At the r2SCAN with the gap of HSE06, with independent particles level, orthorhombic ordered In0.5Ga0.5N in Pmc2_1, no. 26 shows a largest principal refractive index at 1550 nm of 2.47.